Calculated properties

Task: estimate the r2SCAN ΔSCF on HSE06 geometries result for an O atom (bonded to 1 H at 0.96 Å and 1 Ge at 1.74 Å with an angle of 117°; bonded to the added H; 1.9 Å into the amorphous GeO2 from the interface) at interstitial H (charge 0; spin moment 1 μB; 2.4 Å into the amorphous GeO2 from the interface) in a stack of Ge(001)–GeO2 interface (remark: atoms' shifts narrowly missed their lab check; one small model of the interface; the mean of any spin-split line; the H stays a proton, with its electrons on the stack's own atoms).
Answer: O 1s binding energy shift relative to the average inside the defect-free amorphous GeO2 0.58 eV

Q: What does r2SCAN+rVV10 give for the etch step (*C)SiF3 + HF(g) + H2O(g) → *CH + H2O(g) + SiF4(g) (HF breaking the last Si-C back bond, with H2O as the proton's relay; once the site has reacted with 2 HF) on H-terminated 4H-SiC(0001) (one H per surface Si atom) (simulation cell of 0.98 nm²) (remark: may include the relief of strain in an etched pit; on the hexagonally stacked one of this polytype's two terraces)?
A: The computed gap between the highest occupied and lowest unoccupied levels of the thin slab, surface states included, after the step and loss of any gaseous product is 2.79 eV.

Task: estimate the DD-PBE0 on HSE06 geometries result for a germanium-for-zirconium substitution neighboring a germanium-for-zirconium substitution in monoclinic zirconia [P2_1/c] (charge +1, spin 1/2, about Ci symmetry, nucleus: Zr with 7 O at 2.05 to 2.30 Å, 4.52 Å from the atom with the most spin, mean of 2 alike) (remark: the isotropic part lacks core polarization).
Answer: axial hyperfine parameter b of ⁹¹Zr (defined by A∥ = a + 2b) -0.16 MHz

Q: What does RPBE give for missing O atom near the interface of amorphous La2O3 with amorphous SiO2 (1.8 Å into the amorphous La2O3 from interface 1, total charge 0, reaction: the O vacancy + H2 → 2 H on its cations) (remark: one path at one site in one model; the top is that of the reactants' approach, before the bond breaks; the products have a lower arrangement; a lower spin state wasn't relaxed; not checked against measurements)?
A: The back-reaction barrier, Eb,rev is 2.41 eV.

Q: What does harmonic transition-state theory on rev-vdW-DF2 give for the cleavage of HI* to H* + I* on Ir(111) with a preadsorbed Cl adlayer of areal density 7.8 nm⁻² (in-plane cell area 1.03 nm²) (remark: this method missed its lab check on clean surfaces' barriers; the search may have missed a lower arrangement of the layer; any barrier to entering the layer is left out)?
A: The log10 of the reactive uptake coefficient at 300 °C, excluding site blocking by the layer is -1.4.

Task: estimate the DFT-PBEsol result for Mg at the Σ13 (31-40)[0001] symmetric tilt grain boundary in hcp Ru (one solute atom per 0.83 nm²) (remark: only its sign in r2SCAN was checked against measurements).
Answer: change in ideal work of separation per segregant atom, Rice-Wang thermodynamic model, segregant at its most favourable site on either fracture surface (negative if embrittling) -1.19 eV

Task: estimate the r2SCAN ΔSCF on r2SCAN+rVV10 geometries result for a C atom (in C2H5S; bonded to 2 H, C and S) of reacted EtSH (split into C2H5S (on Y) and H (on O)) on hydroxylated bixbyite Y2O3(111) substrate with 3.1 × 10¹⁴ bridging OH groups/cm² (adsorbed at a surface density of 0.52 × 10¹⁴ per cm²) (remark: not checked against measurements; other products may be lower).
Answer: ΔBE(C 1s) relative to C bonded to 2 H, C and S in gaseous C2H5SH -2.24 eV, initial-state part of the C 1s shift (relative to C bonded to 2 H, C and S in gaseous EtSH) -0.80 eV and final-state (screening) part of the C 1s shift (relative to C bonded to 2 H, C and S in gaseous EtSH) -1.44 eV

Q: What does HSE06 on r2SCAN+rVV10 geometries give for polar orthorhombic (Pca21) HfO2 with Ba on 6.25% of the cation sites and compensating vacancies on 3.12% of the O sites (polar-phase (111) in-plane lattice, ε∥ = -2%, this phase in its lowest-energy epitaxial orientation, single quasirandom Hf30Ba2O62 supercell) (remark: not checked against measurements)?
A: The top of the occupied states relative to that of the polar orthorhombic Pca2_1 film, anion-aligned is 0.00 eV and the CBM relative to the polar Pca21 film's CBM, anion-aligned is 0.00 eV.

Task: estimate the transition-state theory on r2SCAN+rVV10 result for an Os adatom on Al(111) (remark: this method missed its lab check on barriers; it's partly embedded in the top layer; the prefactor is assumed, and may be tenfold off).
Answer: adatom hop rate per path along the easy diffusion direction at 25 °C 3.6e+06 s⁻¹, adatom hop rate per path along the easy diffusion direction at 100 °C 8.1e+07 s⁻¹, adatom hop rate per path along the easy diffusion direction at 250 °C 3e+09 s⁻¹ and adatom hop rate per path along the easy diffusion direction at 400 °C 2.4e+10 s⁻¹

Q: What does DD-PBE0 on HSE06 geometries give for Sc on Hf's site next to Sc on Hf's site in HfZrO4 [Pc] (polar orthorhombic phase, Hf and Zr in alternate (001) planes, charge -1, spin 1/2, about C1 symmetry, nucleus: Sc with 7 O at 2.06 to 2.30 Å, part of the defect, 2.25 Å from the atom with the most spin) (remark: not checked against measurements; this charge is never the stable one)?
A: The scandium-45 quadrupole coupling constant (QCC) is 14.1 MHz.

Task: estimate the DFT-r2SCAN result for nitrogen interstitial migration in niobium carbide [Fm-3m] (remark: not checked against measurements; the barrier differs much at the rougher settings that chose the path).
Answer: migration barrier for 3D diffusion without ZPE correction 1.06 eV and activation barrier for 3D migration including zero-point vibrational energy 1.01 eV

Task: estimate the DFT-r2SCAN result for Ba on Hf's site next to interstitial H in monoclinic HfO2 [P21/c] (charge -1) (remark: such values missed their lab check).
Answer: initial-state O 1s BE shift vs. pristine bulk (one atom, 1.4 Å from defect center) 0.87 eV, initial-state O 1s BE shift vs. pristine bulk (one atom, 2.1 Å from defect center) -0.51 eV, initial-state O 1s BE shift vs. pristine bulk (one atom, 2.3 Å from defect center) -0.71 eV, initial-state O 1s BE shift vs. pristine bulk (one atom, 2.4 Å from defect center) -0.60 eV, initial-state O 1s BE shift vs. pristine bulk (one atom, 2.5 Å from defect center) -0.04 eV and initial-state O 1s BE shift vs. pristine bulk (one atom, 3.1 Å from defect center) -0.88 eV

Q: What does DFT-r2SCAN give for an O atom (bonded to 3 Ga; 2.07 Å from the defect) at interstitial H (charge +1; as a hydroxyl; nearest metals Ga at 2.3 Å, Ga at 2.5 Å, Ga at 2.5 Å, Ga at 2.7 Å and Ga at 3.2 Å) in amorphous In-Ga oxide (In:Ga = 1:5) (remark: not checked against measurements; a learned potential made the glass; without the cell's charged background, about 0.2 eV higher per unit of positive charge; with the core hole its sign may differ)?
A: The initial-state chemical shift of the O 1s binding energy from its mean in the defect-free film is 0.15 eV and the O 1s binding energy shift in the initial-state approximation, relative to the same atom without the defect is 0.29 eV.

Q: What does DD-PBE0 on HSE06 geometries give for C on P's site next to C on P's site in zinc-blende InP [F-43m] (charge +1, spin 1/2, about Cs symmetry, nucleus: P with 4 In at 2.54 to 2.60 Å, 2.56 Å from the atom with the most spin, mean of 2 alike) (remark: this charge is never the stable one)?
A: The Voronoi spin population of the atom is 0.047 electrons.

Task: estimate the DFT-PBEsol result for Zn/Si co-substituted wurtzite AlN with cation-site fractions of 16.7% Zn and 16.7% Si ((0001) layer under equibiaxial strain of 0%, one Al32Zn8Si8N48 special quasi-random cell, domain-wall-free polarity inversion through the h-BN-like layered structure) (remark: the same calculation in r2SCAN+rVV10 missed its lab check; real films switch at far lower fields).
Answer: intrinsic coercive field from the maximum slope of the switching path, forward 38.5 MV/cm and ideal coercive field from the steepest point of the switching energy profile, backward 38.9 MV/cm

Task: estimate the r2SCAN+rVV10//rev-vdW-DF2 result for the reaction Rh(Cp)* → Rh(cyclo[CCHCHCHCH])* + H* on Al/Rh-terminated RhAl(110) precovered with 2.0 Al(CH3) per nm² (in-plane cell area 1.01 nm²) (remark: the same calculation in rev-vdW-DF2 missed its lab check on clean surfaces' barriers).
Answer: activation energy from the adsorbed reactant 1.13 eV and ΔEa,app (covered − clean), with gas-phase reference states -1.29 eV